Computed values

r2SCAN+rVV10 run on hexagonal MoTe2, Mg_Mo finished: Q_Bader(Mg), q = +1 = 1.62 e, Q_Bader(Mg), q = -2 = 1.63 e
r2SCAN+rVV10 run on MgF2(110), top Mg atom (originally bonded to 5 F) carrying 2 OCH3 (the surface has 2 F fewer), 1.58 nm² cell (remark: a state may be metastable) finished: q_Bader(Mg) = 1.78 e, summed ligand Bader charge = -1.72 e, outward displacement of the Mg atom = 0.02 Å, shortest Mg–surface bond length = 1.92 Å, N_b(Mg–surface), remaining = 3
r2SCAN+rVV10 run on clean (110) surface of GaSb, neutral Mg atom on Ga's site, 1.58 nm² cell finished: net atomic charge of Mg from Bader analysis, top layer = 1.48 e, Bader atomic charge of Mg in layer 2 = 1.53 e, net Bader charge on the Mg atom in the third atomic layer = 1.54 e, magnesium Bader charge, fourth atomic layer = 1.54 e, Bader charge of the Mg atom in the sixth atomic layer = 1.54 e
DFT-r2SCAN run on cubic Sc2O3, Mg_Sc, on the 24d site with 6 O neighbours at a mean 2.12 Å (remark: this charge state isn't settled) finished: Q_Bader(Mg), q = +3 = 1.76 e